Simulation summary

At the PBEsol on rescaled r2SCAN geometries (VASP) level, substitutional As on the Si site at the (4,1) stacking fault on the (0001) plane in C1 Si1 (space group P6_3mc) (4H polytype, Zhdanov numbers counted towards the Si face, charge +1, relative to its cubic site in the bulk on the polar fault's lower-energy side) (remark: not checked against measurements; uncertain by about 0.005 eV from the potential step across the fault) shows a segregation energy in a cubic-stacked layer 0.3 Å from the fault centre towards the cation face of 0.088 eV, a site energy E_site in cubic (ABC) stacking at a distance of 2.2 Å from the central plane of the fault in the anion-face direction of 0.022 eV and a site energy E_site in cubic (ABC) stacking at a distance of 4.7 Å from the central plane of the fault in the anion-face direction of -0.004 eV.